DFT results

monoclinic SeTeZr (P21/m), temperature: 300
functional: r2SCAN+rVV10
remark: without scattering by electrons
κ_L along the highest-κ direction at 300 K (r2SCAN, BTE): 8.50 W/(m K)
isotope-pure κ_ph at T = 300 K, averaged over directions (BTE, r2SCAN): 5.62 W/(m K)
κ_lat along the a axis at 300 K from the phonon Boltzmann equation in r2SCAN: 6.86 W/(m K)
κ_lat,b (300 K, BTE, r2SCAN): 8.50 W/(m K)
c-axis phonon thermal conductivity κ_ph at T = 300 K (Boltzmann transport equation, r²SCAN meta-GGA): 1.28 W/(m K)

cubic AsTe (Fm-3m)
functional: r2SCAN+rVV10
theoretical band gap: 0.00 eV

orthorhombic CdN2Si (Pna21), (100) surface
functional: r2SCAN
surface energy σ: 1.72 J m-2

monoclinic AsBe2Ge2P3 (C2)
functional: HSE06
theoretical minimum direct band gap: 1.80 eV
theoretical density: 3.83 g/cc
energy above the convex hull of competing phases: 4 meV per atom

alpha-Bi2Mg3 (P-3m1)
functional: Meep, on r2SCAN with the gap of HSE06
polarization extinction ratio (PER) of the wire grid at 193 nm: 7.7 dB
193 nm transmittance as a wire-grid polarizer: 27 %

orthorhombic Cu2S4SiZn
functional: HISS
theoretical electronic band gap at the HISS level: 3.24 eV
theoretical HISS minimum direct gap minus fundamental gap: 0.00 eV
experiment: band gap 3.25 eV (orthorhombic, wurtzite-derived)

monoclinic Cu2HgSeSnTe3 (Cm)
functional: HSEsol
ΔH_f: -0.28 eV per atom

cubic ordered Hf0.5Zr0.5W2 (F-43m)
functional: r2SCAN
theoretical band gap: 0.00 eV

tetragonal ordered Ge0.25Si0.75 (P-4m2)
functional: HSE06
theoretical minimum direct band gap: 1.20 eV
theoretical density: 3.14 g/cc
energy above the convex hull of competing phases: 10 meV per atom

monoclinic iron gallium germanide Fe8Ga2Ge (C2/m), (20-1) surface
functional: r2SCAN
work function Φ: 4.56 eV

monoclinic LiVO3 (C2/c)
functional: r2SCAN+U
ε_inf: 3.65
lowest optical phonon frequency: -37 1/cm
highest phonon frequency at Γ with the non-analytical term correction: 1042 1/cm
highest principal index of refraction: 2.01
largest principal Born effective charge of V: 4.97 e

rhombohedral intermetallic Sr2Ru3Ga (R-3m), start: r²SCAN
functional: G₀W₀@r2SCAN
τ_e at 2 eV (G₀W₀): 5.0 fs
λ_IMFP of electrons at an energy of 2 eV (G0W0): 2.5 nm
τ_h at 2 eV (G₀W₀): 2.6 fs
hole IMFP at 2 eV (G0W0): 0.7 nm
λ_IMFP of electrons at an energy of 5 eV (G0W0): 0.7 nm
ratio of majority-spin to minority-spin electron inelastic mean free paths at 2 eV (G0W0): 2.0

CdGaSbS (R3m)
functional: HSE06
theoretical band gap: 0.86 eV

hexagonal intermetallic Ca4GdBi3 (P-6c2), gap: HSE06, wavelength: 365, period: 100, width: 30, height: 150
functional: r2SCAN, with independent particles
optical constant n of the film at a wavelength of 365 nm: 2.77
Im(ñ) of the film at 365 nm: 2.37

tetragonal ordered Hg0.2Cd0.8O (I4/m)
functional: HSE06
theoretical band gap: 0.00 eV

Cu2MgSiSe4 (Pmn21)
functional: r2SCAN+rVV10
κ_L along the highest-κ direction at 300 K (r2SCAN, BTE): 3.72 W/(m K)

orthorhombic intermetallic LaMg3Ga2 (Cmmm)
functional: r2SCAN
theoretical density: 4.21 g/cc
cohesive energy per atom: 2.76 eV per atom
DOS at the Fermi level: 0.502 per eV per atom

arsenopyrite-type RuSbTe, (100) surface
functional: r2SCAN+rVV10
surface energy σ: 1.16 J m-2

trigonal Si2Te3 (P-31m)
functional: r2SCAN+rVV10
theoretical band gap: 0.00 eV
experiment: Si2Te3 (P-31c): band gap 2.2 eV

orthorhombic intermetallic HfAg3 (Pmmn), (100) surface
functional: r2SCAN
surface energy σ: 1.41 J m-2

tetragonal zirconium tungsten silicide Zr2WSi2 (P4/mbm)
functional: the Boltzmann equation for a metal (on r2SCAN's electron-phonon coupling, with PBEsol's spin-orbit correction)
electron mean free path λ (300 K): 8.0 nm
ρ_ph(300 K): 57.73 uOhm cm
300 K resistivity of 8-nm-wide square nanowires from r2SCAN, corrected for spin-orbit interaction where applicable: 109.4 uOhm cm
r2SCAN Drude scattering time τ of electrons at 300 K, including any SOC correction: 19.9 fs
resistivity along the most resistive direction divided by that along the least resistive (r²SCAN, any spin-orbit correction included): 1.22
phonon-limited resistivity at 300 K along the most conductive direction (r2SCAN, with any spin-orbit correction): 54.27 uOhm cm

cubic silver cobalt indium selenide AgCo4InSe8 (F-43m)
functional: r2SCAN
mean atomic volume: 19.8 Å³/atom

cubic ordered Mg0.75Zn0.25Te (P-43m)
functional: r2SCAN0
remark: without LO-TO splitting
highest Γ-point phonon frequency: 280 1/cm

orthorhombic intermetallic TiCu3 (Pmmn)
functional: r2SCAN
v_F (rms): 3.13 10⁵ m/s
plasma frequency along the a axis: 3.28 eV
Drude plasma frequency for E ∥ b: 4.29 eV
c-axis plasma frequency: 3.13 eV

orthorhombic niobium vanadium silicide Nb4V2Si5 (Ibam), (001) surface
functional: r2SCAN
surface energy σ: 2.26 J m-2

filled skutterudite CaFe4Sb12
functional: r2SCAN
net spin moment: 0.00 μB per atom

Mg2Ge2As3P (C2)
functional: r2SCAN+rVV10
G: 30 GPa
Young's modulus: 78 GPa

trigonal barium bismuth oxide BaBi2O6 (P-31m)
functional: HSE06
theoretical band gap: 2.82 eV
experiment: band gap 1.93 eV (PbSb2O6 type)

cubic ordered Cd0.25Zn0.75Se (P-43m)
functional: r2SCAN
ΔH_f: -0.81 eV per atom

orthorhombic intermetallic Sr2Au3Bi (Fmmm)
functional: r2SCAN
theoretical density: 9.72 g/cc
energy above the convex hull of competing phases: 34 meV per atom
cohesive energy per atom: 3.48 eV per atom
DOS at the Fermi level: 0.30 per eV per atom

K2Mg2Si2O7 (P-31m)
functional: strained cells' stresses (r2SCAN)
longitudinal elastic modulus (AMSET input): 234 GPa

rhombohedral CaGeTe2 (R-3m)
functional: r2SCAN+rVV10
ΔH_f: -0.90 eV per atom